Calculated properties

| formula | symmetry | functional | result |
|---|---|---|---|
| PtRuBa2P | P4/nmm | r²SCAN+rVV10 | plasma frequency 2.34 eV; rms Fermi velocity 3.74 ×10⁵ m/s; resistivity times mean free path 36.5 ×10⁻¹⁶ Ω m²; lowest plasma frequency 1.14 eV; highest plasma frequency 2.75 eV; resistivity times mean free path along best axis 27.1 ×10⁻¹⁶ Ω m² |
| InAu6Li | P-6m2 | r2SCAN meta-GGA | plasma frequency 6.79 eV; rms Fermi velocity 10.8 ×10⁵ m/s; resistivity times mean free path 12.1 ×10⁻¹⁶ Ω m²; lowest plasma frequency 6.41 eV; highest plasma frequency 7.50 eV; resistivity times mean free path along best axis 10.6 ×10⁻¹⁶ Ω m² |
| Ca2TiPt7P3 | I-4m2 | r2SCAN meta-GGA | plasma frequency 2.55 eV; rms Fermi velocity 3.14 ×10⁵ m/s; resistivity times mean free path 26.3 ×10⁻¹⁶ Ω m²; lowest plasma frequency 1.71 eV; highest plasma frequency 2.88 eV; resistivity times mean free path along best axis 20.3 ×10⁻¹⁶ Ω m² |
| PbPdLi | P6_3/mmc | r2SCAN meta-GGA | plasma frequency 6.46 eV; rms Fermi velocity 9.47 ×10⁵ m/s; resistivity times mean free path 11.4 ×10⁻¹⁶ Ω m²; lowest plasma frequency 6.34 eV; highest plasma frequency 6.70 eV; resistivity times mean free path along best axis 10.7 ×10⁻¹⁶ Ω m² |
| Y5Sb4Te | I4/mmm | r²SCAN+rVV10 | plasma frequency 3.04 eV; rms Fermi velocity 7.27 ×10⁵ m/s; resistivity times mean free path 39.2 ×10⁻¹⁶ Ω m²; lowest plasma frequency 2.51 eV; highest plasma frequency 3.27 eV; resistivity times mean free path along best axis 34.0 ×10⁻¹⁶ Ω m² |
| RhTa2Zr2 | I4/mmm | r2SCAN meta-GGA | plasma frequency 4.43 eV; rms Fermi velocity 3.73 ×10⁵ m/s; resistivity times mean free path 10.3 ×10⁻¹⁶ Ω m²; lowest plasma frequency 2.90 eV; highest plasma frequency 5.03 eV; resistivity times mean free path along best axis 8.21 ×10⁻¹⁶ Ω m² |
| RhScBa2O6 | Fm-3m | r2SCAN meta-GGA | plasma frequency 1.70 eV; rms Fermi velocity 2.12 ×10⁵ m/s; resistivity times mean free path 40.1 ×10⁻¹⁶ Ω m²; spin polarisation of current -100 % |
| Ga6Cu6Zr | Immm | r2SCAN meta-GGA | plasma frequency 5.00 eV; rms Fermi velocity 7.82 ×10⁵ m/s; resistivity times mean free path 16.3 ×10⁻¹⁶ Ω m²; lowest plasma frequency 4.85 eV; highest plasma frequency 5.23 eV; resistivity times mean free path along best axis 15.1 ×10⁻¹⁶ Ω m² |
| La6SiAs2Te3 | C2/m | r²SCAN+rVV10 | plasma frequency 3.30 eV; rms Fermi velocity 5.98 ×10⁵ m/s; resistivity times mean free path 27.8 ×10⁻¹⁶ Ω m²; lowest plasma frequency 3.00 eV; highest plasma frequency 3.50 eV; resistivity times mean free path along best axis 25.4 ×10⁻¹⁶ Ω m² |
| AlGa2V | I-4m2 | r2SCAN meta-GGA | plasma frequency 1.44 eV; rms Fermi velocity 2.64 ×10⁵ m/s; resistivity times mean free path 75.2 ×10⁻¹⁶ Ω m²; lowest plasma frequency 1.30 eV; highest plasma frequency 1.50 eV; resistivity times mean free path along best axis 73.4 ×10⁻¹⁶ Ω m² |
| La2Pd4AgGe3 | P-4m2 | r2SCAN meta-GGA | plasma frequency 4.24 eV; rms Fermi velocity 4.88 ×10⁵ m/s; resistivity times mean free path 14.6 ×10⁻¹⁶ Ω m²; lowest plasma frequency 3.49 eV; highest plasma frequency 4.57 eV; resistivity times mean free path along best axis 12.8 ×10⁻¹⁶ Ω m² |
| Ni4Sr3Sb4 | I-43m | r2SCAN meta-GGA | plasma frequency 2.61 eV; rms Fermi velocity 3.14 ×10⁵ m/s; resistivity times mean free path 24.6 ×10⁻¹⁶ Ω m² |
| ZnNi16Ca2 | R3m | r2SCAN meta-GGA | plasma frequency 3.24 eV; rms Fermi velocity 2.30 ×10⁵ m/s; resistivity times mean free path 15.8 ×10⁻¹⁶ Ω m²; lowest plasma frequency 3.09 eV; highest plasma frequency 3.31 eV; resistivity times mean free path along best axis 15.1 ×10⁻¹⁶ Ω m² |
| BaMnC | P4/nmm | r²SCAN+rVV10 | plasma frequency 2.26 eV; rms Fermi velocity 3.69 ×10⁵ m/s; resistivity times mean free path 37.6 ×10⁻¹⁶ Ω m²; lowest plasma frequency 0.79 eV; highest plasma frequency 2.71 eV; resistivity times mean free path along best axis 26.4 ×10⁻¹⁶ Ω m² |
| ZnPt2Ti3 | Pmma | r2SCAN meta-GGA | plasma frequency 2.74 eV; rms Fermi velocity 3.26 ×10⁵ m/s; resistivity times mean free path 23.6 ×10⁻¹⁶ Ω m²; lowest plasma frequency 2.12 eV; highest plasma frequency 3.52 eV; resistivity times mean free path along best axis 15.0 ×10⁻¹⁶ Ω m² |
| GaCo2Mg2 | Immm | r2SCAN meta-GGA | plasma frequency 4.15 eV; rms Fermi velocity 5.06 ×10⁵ m/s; resistivity times mean free path 16.4 ×10⁻¹⁶ Ω m²; lowest plasma frequency 2.27 eV; highest plasma frequency 6.04 eV; resistivity times mean free path along best axis 9.00 ×10⁻¹⁶ Ω m² |